[HSE06 ΔSCF] a-ZrO2 on a-Al2O3, Zr atom (bonded to 7 O at 2.08 to 2.23 Å; 2.2 Å from the defect's centre; 4.0 Å into the amorphous ZrO2 from the interface) at an O vacancy (charge +2; 4.1 Å into the amorphous ZrO2 from the interface) in a stack (remark: atoms' shifts narrowly missed their lab check; one small model of the interface; includes a wider rearrangement of the stack): Zr 3d BE shift vs. the same atom without the defect = 0.51 eV
[r2SCAN meta-GGA] O2Si in P3121, mode I cleavage on (01-12), α-quartz, cleavage plane in a 0.23 Å gap between layers, leaving one O-terminated and one Si-terminated face (remark: may depend on the slab's thickness; the indices depend on the axes' setting, which may be turned 180° about c from the usual one; on a k-mesh that may miss the band edges): computed Eg in the large-separation limit of rigid cleavage = 0.11 eV
[ωB97X-D3(BJ)] transition state of the gas-phase silylation Rh(Me-amd)(CO)2 + Si2H6 → Rh(SiH3)(CO)2 + SiH3N(C(CH3)(NCH3))(CH3), singlet path, step 1 of 2; Me-amd: N,N'-dimethylacetamidinate: imaginary frequency ν‡ (absolute value) = 199 cm⁻¹, length of the additional Rh-Si bond between the two reactants = 2.76 Å, Rh–Si Mayer BO (additional inter-reactant bond) = 0.28, q_Hirshfeld (first reactant fragment) = 0.17 e
[r2SCAN+rVV10] fluorinated m-HfO2(001) with 7.6 bridging F/nm², Cl atom (bonded to Ti; Cl-Ti 2.17 Å) of intact adsorbed TiCl4, θ = 0.95 nm⁻² (remark: one of several forms of this termination; the surface is metastable, as it has a lower form): Δz above the uppermost heavy atom of the adsorbate-free surface = 2.9 Å
[HSE06 hybrid DFT] Si4O5N2/Si(001) interface, Si atom (bonded to 3 Si at 2.37 to 2.44 Å; 3.2 Å from the defect's centre; 0.8 Å into the Si from the interface) at an O vacancy with added H (charge -1; 2.1 Å into the amorphous Si4O5N2 from the interface) in a stack (remark: one small model of the interface): q_Si (IAO, ground state) = -0.32 e
[r2SCAN meta-GGA] amorphous In-Ga-Zn-O (In:Ga:Zn = 4:2:3), O atom (bonded to 1 In, 1 Ga and 1 Zn; to 2 In, 1 Ga and 1 Zn without the defect; 3.54 Å from the defect) at an O vacancy with one H 2.8 Å away (charge -1; as H on metal; the missing O was bonded to 3 In; the metals nearest to the vacant site are In at 1.9 Å, In at 2.0 Å, In at 2.5 Å, In at 3.1 Å and In at 3.2 Å) (remark: such values missed their lab check; a learned potential made the glass; metals trap two of the electrons, and in HSE06 such forms are almost never as stable as charge +1): ¹⁷O quadrupolar coupling constant C_Q = 2.93 MHz, asymmetry ηQ of the quadrupole coupling tensor = 0.80
[DD-PBE0 on r2SCAN geometries] Ru atom inserted into amorphous As2Se3, q = 0 e, averaged over the simulation cells (remark: not checked against measurements; a learned potential made the glass; the guest binds to a flaw of the glass in some cells; a lower path may be missing): Em (10 Å, from lowest-energy site) = 2.59 eV
[LAK on r2SCAN geometries] a-InZnO (In:Zn = 5:1), O atom (bonded to 2 In and 2 Zn; 3.92 Å from the defect) at an O vacancy (charge +2; the missing O was bonded to 4 In; nearest metals In at 1.8 Å, In at 2.4 Å, In at 2.9 Å, In at 3.0 Å and Zn at 3.2 Å) (remark: such values missed their lab check; a learned potential made the glass): ¹⁷O quadrupolar coupling constant C_Q = 2.55 MHz
[RPBE on r2SCAN geometries] substitutional La on the W site in amorphous W2C, averaged over the different sites (remark: not checked against measurements; a learned potential made the glass; some hops end in hardly any well; some hops differ from the host atom's; only 1 site gave a value; sites were chosen for an easy hop of the host's atom): activation energy of the vacancy hop relative to that of W itself (difference in barriers minus vacancy binding) = -1.87 eV
[DFT (PBEsol)] tetragonal (P42/nmc) HfO2 with Ca on 3.12% of the cation sites and Ta on 6.25% of the cation sites, stress-free, one quasi-random Hf29Ta2CaO64 cell (remark: the same calculation in r2SCAN+rVV10 missed its lab check; the tetragonal cell is distorted, and is tetragonal only on average): average low-frequency dielectric constant at constant strain = 30.1, minimum principal value of the static relative permittivity tensor at fixed strain = 25.7, intermediate principal value of the clamped static dielectric tensor = 31.8, largest eigenvalue of the static dielectric tensor at fixed strain = 32.8
[RPBE on rescaled r2SCAN geometries] Si2Ti in Cmcm, Br interstitial (Br_{i}), minimum-energy configuration, Br_Si plus kicked-out Si, Br coordination 6 Ti + 7 Si, off-lattice host Si, μ_Br from HBr (reactant) and H2 (product) (remark: not checked against measurements; the lowest interstitial has a host atom off its site, which may take a high barrier to reach): solution energy without ZPE correction = 7.72 eV, heat of solution with the ZPE correction calculated in r2SCAN = 7.72 eV
[DD-r2SCAN] bixbyite In2O3 in Ia-3, N-for-O substitution (N_{O}), M_tot = 2 μ_B at q = +3, M_tot = 1 μ_B at q = +2 (remark: such barriers missed their lab check, and real ones can be far lower): electron capture barrier from Marcus theory (initial charge state +3) = 0.02 eV